Computed values

We ran r²SCAN on diffusion of the pair of substitutional Zr and a vacancy on Si sites along the (112)[1-10] symmetric tilt grain boundary in C11b WSi2 (remark: not checked against measurements) and found that its segregation energy of the defect from the WSi2 lattice interior (negative = trapped at the boundary) is -3.21 eV.